First-principles data

Q: What does HSE06 hybrid DFT give for a regular O atom (as a self-trapping site) near the interface of amorphous HfO2 on amorphous SiO2 (0.6 Å into the amorphous HfO2 from interface 2, at a site bonded to 1 Hf + 1 Si) (remark: one site in one model; the glass itself may hold the carrier; this method missed its lab check)?
A: The transition level above valence band of amorphous HfO2 (+1/0) is 0.21 eV, the transition level below conduction band of amorphous HfO2 (+1/0) is 5.34 eV, the transition level above valence band of amorphous SiO2 (+1/0) is 0.69 eV and the transition level below conduction band of amorphous SiO2 (+1/0) is 6.78 eV.

Q: What does TASK give for interstitial oxygen near the interface between amorphous HfO$_{2}$ and the underlying amorphous Al$_{2}$O$_{3}$ (1.8 Å into the amorphous HfO2 from interface 1, bonded to 2 Al + 1 O at charge +2, bonded to 4 Al at charge -2) (remark: one site in one model; a metastable level in HSE06; not converged with the cell's size; its depth differs with its charge; the same calculation in HSE06 missed its lab check)?
A: The transition level above valence band of amorphous HfO2 (-1/-2) is 1.14 eV.